First-principles data

Crystal & Case & Method & Remark & E$_{mix}$ (reference: MoS$_{2}$ and MoSe$_{2}$ sheets of the same type) [meV/atom] \\
\hline
Mo$_{3}$SSe$_{5}$ & two-dimensional structure & GFN1-xTB (tight binding) & doubtful: the cell and its end members may not have kept one structure & -4.321 \\